fcc Cu(100)/tetragonal MgSiAs2(001) contact; r2SCAN+rVV10 with HSE06 band edges (remark: this method failed a lab check: a barrier's change between two metals on one substrate); n-type barrier height 1.09 eV; p-type barrier height 0.667 eV
α-Al(100)/orthorhombic InBr(010) contact, coincidence cell 2; r2SCAN+rVV10 with HSE06 band edges (remark: this method failed a lab check: a barrier's change between two metals on one substrate); n-type barrier height 0.861 eV; p-type barrier height 0.445 eV
Ca(111) in contact with Sc2O3(110); r2SCAN+rVV10 with HSE06 band edges; n-type barrier height 1.06 eV
Pt(111) on LiYF4(101) (scheelite structure); r2SCAN+rVV10 with HSE06 band edges; n-type barrier height 5.24 eV
Ag(001) in contact with rutile-structured SiO2(110); r2SCAN+rVV10 with HSE06 band edges; n-type barrier height 3.20 eV; vs measured: Ag on SiO2 (amorphous): Schottky barrier for electrons = 4.2 eV (film, relative to Al barrier taken as 3.2 eV, MOS C-V flatband voltage)
Fm-3m Pt(111) on F-43m TiNiSn(110), fit 2; r2SCAN+rVV10 with HSE06 band edges (remark: this method failed a lab check: a barrier's change between two metals on one substrate); n-type barrier height 0.0139 eV; p-type barrier height 0.581 eV
Fm-3m Ag(111) on F-43m InAs(111)A; r2SCAN+rVV10 with HSE06 band edges (remark: this method failed a lab check: a barrier's change between two metals on one substrate); n-type barrier height -0.266 eV; p-type barrier height 0.556 eV
orthorhombic Hf3AlN(001)/cubic CdS(110) contact; r2SCAN+rVV10 with HSE06 band edges (remark: this method failed a lab check: a barrier's change between two metals on one substrate); n-type barrier height 0.0796 eV; p-type barrier height 2.03 eV
Cu(100)/monolayer WSi2N4 contact; r2SCAN+rVV10 with HSE06 band edges (remark: this method failed a lab check: a barrier's change between two contacts, against spectra); n-type barrier height 0.691 eV; p-type barrier height 2.00 eV
tetragonal Hf5Te4(110)/orthorhombic AlGaN2(100) [wurtzite (11-20)] contact; r2SCAN+rVV10 with HSE06 band edges (remark: this method failed a lab check: a barrier's change between two metals on one substrate); n-type barrier height 1.59 eV; p-type barrier height 2.80 eV
face-centered cubic Au(110)/hexagonal YCuO2(11-22) contact, coincidence cell 3; r2SCAN+rVV10 with HSE06 band edges (remark: this method failed a lab check: a barrier's change between two metals on one substrate); n-type barrier height 2.47 eV; p-type barrier height 1.46 eV
P63/mmc C(0001) on P-3c1 Mg4Nb2O9(0001); r2SCAN+rVV10 with HSE06 band edges (remark: this method failed a lab check: a barrier's change between two metals on one substrate); n-type barrier height 3.58 eV; p-type barrier height 1.67 eV